Simulation summary

With DFT-r2SCAN, we obtain for a neutral Ru-on-Be antisite (Ru_{Be}) (site 1 of 2) in Be2Ru in P63/mmc (36-atom cell) an average DOS within approximately ±0.4 eV of the Fermi level of 0.619 states/eV per atom.
Calculations on a neutral Au monovacancy (V_{Au}) (site 3 of 3) in HfAu5 in C2/m (36-atom cell) with BEEF-vdW yield an average DOS within approximately ±0.4 eV of the Fermi level of 0.449 states/eV per atom.
With BLYP, we obtain for a neutral B interstitial (B_{i}) in BaRh2B2 in I4/mmm (25-atom cell) an average DOS within approximately ±0.4 eV of the Fermi level of 0.350 states/eV per atom.
With N12, we obtain for CaMgRu2O6 in P312 (remark: not the ground state) an average DOS within approximately ±0.4 eV of the Fermi level of 0.544 states/eV per atom, a spin polarization near E_F of -2.11 %, a Hill shear modulus of 53.77 GPa, an aggregate Young's modulus Y (VRH) of 141.0 GPa, a maximum zone-centre vibrational frequency of the computational cell of 672.2 cm-1 and a max. atomic spin moment m_s of 0.664 Bohr magnetons.